Simulation summary

With r2SCAN+D3(BJ), we obtain for In₅GaSe₆ in Cm, No. 8 a formation energy of -0.66 eV per atom.

Calculations on the (110) facet of Ti₅TaIn₄ in P4/mmm, No. 123 (8.3 Å slab) with r²SCAN yield a mean distance to the nearest neighbour of 2.877 Å, a distance between the film's outermost nuclei of 6.721 Å and a shortest distance between two atoms of 2.756 Å.

With HISS, we obtain for the (10-10) facet of ZrFeSb in P6₃mc, No. 186 (11.2 Å slab) a work function of 4.18 eV.

With GGA-PBEsol, we obtain for a (10-10)-oriented film of Mg₅Cu (approximately 9 Å in thickness, {11-20}-oriented in the parent hexagonal frame, zinc in place of the outermost magnesium) a mean distance to the nearest neighbour of 2.603 Å, a height between the outermost atoms of 6.983 Å and a distance from a replaced site to the nearest atom of the rest of the film of 2.478 Å.

Calculations on Y₁₀Ga₃Bi₃ in P-62m, No. 189 with HSE yield a density of states within about 0.4 eV of the Fermi level of 0.485 states/eV per atom.

Calculations on the (11-20) facet of B₃P₂As in P3m1, No. 156 (9.8 Å slab) with r²SCAN yield a surface energy of 1.84 J/m².

With TM, we obtain for tungsten on the scandium site (WSc) in Sc₂NbSi₂ in P4/mbm, No. 127 (1 in every 12 substituted) a density of states within about 0.4 eV of the Fermi level of 0.732 states/eV per atom.

Calculations on a neutral Y-on-Ir antisite in Y3Ir2Ga9 in C2/m (28-atom cell) with r²SCAN yield a mean outward shift of the defect site's first shell of neighbours of 0.104 Å and a largest shift of a host atom of 0.261 Å.

Calculations on the (11-20) facet of Ga₄NP₂Sb in P3m1, No. 156 (9.5 Å slab) with GGA-PBEsol yield a surface energy of 0.11 J/m².

Calculations on CsInVCl6 in P312 with GGA-PBEsol (remark: not the ground state) yield a formation energy of -1.43 eV per atom.

Calculations on a two-dimensional (2D) nanosheet of GeTe in P3m1, No. 156 (1-layer) with optB86b-vdW (remark: doubtful) yield an electron affinity of 3.72 eV. When GeTe (R3m) is measured, the electron affinity is 4.2 eV (2e+20 carriers per cm³, from Al-Al2O3-GeTe junction, tunnelling).

Calculations on LuScPd2 in Immm with GGA-PBEsol yield a density of states within about 0.4 eV of the Fermi level of 0.638 states/eV per atom.

With GGA-PBEsol, we obtain for the (11-20) facet of Mn₂IrN in P-6m2, No. 187 (9.2 Å slab) (remark: doubtful) a magnetic moment of 0.22 μB per atom.

Calculations on PtPd₂Ni₉ in P4/mmm, No. 123 with r²SCAN yield a lattice constant a of 3.614 Å and a lattice constant c of 10.84 Å.

Calculations on the (11-20) facet of KCuTe in P6₃/mmc, No. 194 (11.0 Å slab) with BLYP (remark: doubtful: it includes the strain energy of another functional's geometry) yield a surface energy of 0.19 J/m².

Calculations on CsCrSe₂ in R-3m, No. 166 with r2SCAN+rVV10 yield a calculated band gap of 1.32 eV.